Calculated properties

With DFT (r2SCAN), we obtain for BaAuAl2 [R-3m] a permittivity at 633 nm (ε1) of -0.36 and a permittivity at 633 nm (ε2) of 8.1.
Calculations on Ru$_2$Ir$_3$ [C2/c, No. 15] with DFT (r2SCAN) yield a reflectance (450 nm) of 72 %, a reflectance (550 nm) of 67 %, a reflectance (633 nm) of 63 % and a reflectance (650 nm) of 63 %.
Calculations on CsBiMn2Br8 [R32] with r2SCAN+U+rVV10 yield a sizes of spin moments (with spin-orbit coupling, Mn) of 4.35 μB.
With r2SCAN+rVV10, we obtain for SrNi4Bi12 [Im-3] a permittivity at 633 nm (ε1) of -8.2 and a permittivity at 633 nm (ε2) of 24.
With DFT (r2SCAN), we obtain for IrZnGe [P4/nmm] a unscreened plasma energy of free electrons of 4.83 eV, a least unscreened plasma energy over polarisations of 4.28 eV, a lowest plasmon of 1.13 eV, a width of clear window above plasmon of 0.00 eV, a sunlight absorbed by an opaque piece of 54 % and a daylight through a 10 nm film of 30 %.
Calculations on LaY$_2$Mg$_3$Ir$_2$Pt [Amm2, No. 38] with DFT (r2SCAN) yield a volume of 21.3 Å³ per atom.
Calculations on Y$_2$BiSb [R$\bar{3}$m, No. 166] with r2SCAN+rVV10 yield a colour CIELAB (L*) of 69, a colour CIELAB (a*) of 1, a colour CIELAB (b*) of 0.00 and a colour CIELAB (C*) of 1.
With DFT (r2SCAN), we obtain for LaMg$_3$Pt$_2$ [Immm, No. 71] an interband ε2 (0.5 eV) of 94, an interband ε2 (0.75 eV) of 71, an interband ε2 (1 eV) of 45, an interband ε2 (1.25 eV) of 30, an interband ε2 (1.5 eV) of 20 and an interband ε2 (2 eV) of 12.
With r2SCAN+rVV10, we obtain for TlCuPaTe4 [P21/m] an electrons per atom (filled shells, Tl 6s) of 1.9, a band centre from the Fermi level (filled shells, Tl 6s) of -5.35 eV, an electrons per atom (filled shells, Tl 6p) of 1.1, an electrons per atom (filled shells, Cu 3d) of 9.7, a band centre from the Fermi level (filled shells, Cu 3d) of -3.04 eV and an electrons per atom (filled shells, Pa 6d) of 3.0.
With r2SCAN+U+rVV10, we obtain for TlMnVBr$_6$ [C2, No. 5] an electron density of states mass of 1.6 m_e, an effective density of conduction states at 300 K of 5.3e+19 per cm³, a distance to the next conduction band of its spin of 1.20 eV, a distance to the conduction bottom of the other spin of 1.33 eV, a hole mass of 1.2 m_e and a hole density of states mass of 1.1 m_e.
With DFT (r2SCAN), we obtain for Nb$_3$Te [Pm$\bar{3}$n, No. 223] a unscreened plasma energy of free electrons of 4.59 eV, a lowest plasmon of 20.59 eV, a sunlight absorbed by an opaque piece of 39 %, a daylight through a 10 nm film of 11 % and a mean interband ε2 from 800 to 2500 nm of 34.
Calculations on CoMn2TiO6 [R3] with r2SCAN+U yield an electron mass (in the ab plane) of 5.2 m_e and an electron mass (along c) of 3.1 m_e.